First-principles data

DFT (r2SCAN) gives CsTl5O8 (C2/m) a cell volume per atom of 17 Å³ per atom.
DFT (r2SCAN) gives Pd5Sn2 (Ibam) a N_4d(EF) of Pd in states/(eV·Pd atom) of 0.28, a N_5s(EF) of Sn in states/(eV·Sn atom) of 0.095 and a N_5p(EF) of Sn in states/(eV·Sn atom) of 0.46.